Simulation summary

ZrSi2 (zirconium silicide) [Cmcm], Co diffusion via vacancies, replacing Si, paired with a vacancy on the Si sublattice, axis lengths c < a < b; DFT (r2SCAN) (remark: this method missed its lab check); activation energy for diffusion with a frozen-in vacancy concentration 1.08 eV
TiTaN2 (titanium tantalum nitride) [I41/amd], Zn diffusion via vacancies, ordered-alloy cell, substitutional defect at N as a complex with a N monovacancy; RPBE on r2SCAN geometries (remark: the same calculation in r2SCAN missed its lab check); activation energy for diffusion with a frozen-in vacancy concentration 1.97 eV
Mo3Al intermetallic [Pm-3n], Bi diffusion via vacancies, substitutional on the Mo site, paired with V_Mo; RPBE on r2SCAN geometries (remark: the same calculation in r2SCAN missed its lab check; an upper bound); activation energy for diffusion with a frozen-in vacancy concentration 1.91 eV
Mo2C (molybdenum carbide) [Pbcn], Fe diffusion via vacancies, on the Mo site, paired with a V_Mo, axes a < c < b; PBEsol on r2SCAN geometries (remark: the same calculation in r2SCAN missed its lab check); activation energy for diffusion with a frozen-in vacancy concentration 2.33 eV
TaB2 (tantalum boride) [P6/mmm], La diffusion via vacancies, substitutional on the Ta site, paired with V_Ta; PBEsol on r2SCAN geometries (remark: the same calculation in r2SCAN missed its lab check); activation energy for diffusion with a frozen-in vacancy concentration 6.21 eV
RhSi (rhodium silicide) [Pnma], Au diffusion via vacancies, substitutional on the Rh site, paired with a Rh vacancy, b < a < c setting; RPBE on r2SCAN geometries (remark: the same calculation in r2SCAN missed its lab check; an upper bound); activation energy for diffusion with a frozen-in vacancy concentration 2.47 eV
Ru2Al3 intermetallic [I4/mmm], Ir diffusion via vacancies, substitutional on the Ru site, paired with V_Ru; DFT (r2SCAN) (remark: this method missed its lab check); activation energy for diffusion with a frozen-in vacancy concentration 3.47 eV
Ti2CN [I41/amd], Sn diffusion via vacancies, ordered-alloy cell, substitutional defect at Ti as a complex with a Ti monovacancy; PBEsol on r2SCAN geometries (remark: the same calculation in r2SCAN missed its lab check); activation energy for diffusion with a frozen-in vacancy concentration 4.14 eV
RuTi intermetallic [Pm-3m], Sc diffusion via vacancies, starting from an Sc_Ru–V_Ru pair, whose minimum-energy arrangement puts Sc on the Ti sublattice; DFT (r2SCAN) (remark: this method missed its lab check; a structure wasn't relaxed in its final electronic state; may not be converged with the cell's size; an upper bound); activation energy for diffusion with a frozen-in vacancy concentration 3.73 eV
NiSi2 (nickel silicide) [Fm-3m], Y diffusion via vacancies, substitutional on the Ni site, paired with V_Ni; DFT (r2SCAN) (remark: this method missed its lab check); activation energy for diffusion with a frozen-in vacancy concentration 0.68 eV
RuSi [Pm-3m], Zn migration by the vacancy mechanism, on Si's site, paired with a vacancy of Si; optB86b-vdW on r2SCAN geometries (remark: the same calculation in r2SCAN missed its lab check; may not be converged with the cell's size); activation energy for diffusion with a frozen-in vacancy concentration 1.99 eV
ZrC (zirconium carbide) [Fm-3m], Si diffusion via vacancies, substitutional on the Zr site, paired with V_Zr; PBEsol on r2SCAN geometries (remark: the same calculation in r2SCAN missed its lab check; a lower path may be missing); activation energy for diffusion with a frozen-in vacancy concentration 1.89 eV
NiAl intermetallic [Pm-3m], Bi diffusion via vacancies, starting from an Bi_Ni–V_Ni pair, whose minimum-energy arrangement puts Bi on the Al sublattice; DFT (r2SCAN) (remark: this method missed its lab check; may not be converged with the cell's size; an upper bound); activation energy for diffusion with a frozen-in vacancy concentration 1.74 eV
IrO2 (iridium oxide) [P42/mnm], Sn diffusion via vacancies, substitutional on the Ir site, paired with V_Ir; optB86b-vdW on r2SCAN geometries (remark: the same calculation in r2SCAN missed its lab check; a structure wasn't relaxed in its final electronic state); activation energy for diffusion with a frozen-in vacancy concentration 4.54 eV
Ni2Al3 intermetallic [P-3m1], Rh diffusion via vacancies, substitutional on the Al site, paired with V_Al; RPBE on r2SCAN geometries (remark: the same calculation in r2SCAN missed its lab check); activation energy for diffusion with a frozen-in vacancy concentration 0.93 eV
Pd2Si (palladium silicide) [P-62m], In diffusion via vacancies, substitutional on the Pd site, paired with V_Pd; RPBE on r2SCAN geometries (remark: the same calculation in r2SCAN missed its lab check); activation energy for diffusion with a frozen-in vacancy concentration 0.88 eV
MoC (molybdenum carbide) [P-6m2], In diffusion via vacancies, substitutional on the C site, paired with V_C; PBEsol on r2SCAN geometries (remark: the same calculation in r2SCAN missed its lab check; an upper bound); activation energy for diffusion with a frozen-in vacancy concentration 2.09 eV
WC [P-6m2], Ga migration by the vacancy mechanism, on C's site, paired with a vacancy of C; DFT (r2SCAN) (remark: this method missed its lab check); activation energy for diffusion with a frozen-in vacancy concentration 3.11 eV
RuAl intermetallic [Pm-3m], Sb diffusion via vacancies, starting from an Sb_Ru–V_Ru pair, whose minimum-energy arrangement puts Sb on the Al sublattice; PBEsol on r2SCAN geometries (remark: the same calculation in r2SCAN missed its lab check; may not be converged with the cell's size; an upper bound); activation energy for diffusion with a frozen-in vacancy concentration 2.28 eV
IrAl intermetallic [Pm-3m], Au diffusion via vacancies, substitutional on the Al site, paired with V_Al; DFT (r2SCAN) (remark: this method missed its lab check; the ideal crystal is unstable in this method; may not be converged with the cell's size); activation energy for diffusion with a frozen-in vacancy concentration 2.65 eV